DFT results

At the r2SCAN meta-GGA level, the (100) surface of infinite-layer CaCuO2 (terminated by CuO over CaO) shows a work function of 5.6 eV.

At the r2SCAN meta-GGA level, an isolated Al solute atom in cubic MgAg2In (Fm-3m, No. 225) (remark: it replaces In; with a chemical potential of -0.15 eV for the replaced atom) shows a heat of solution from its element of -0.17 eV.

According to r2SCAN meta-GGA, a dilute O solute on N's site in Hf3Al3N (Fd-3m) has a heat of solution at saturation of 0.47 eV and a change of volume of -0.6 Å³ per solute atom.

At the r2SCAN+rVV10 with HSE06 band edges level, H_i in hexagonal CaAs (P-62m, No. 189) (Δμ at the growth limit of lowest defect ΔH_f) shows a formation energy with Fermi level in mid gap of 0.67 eV.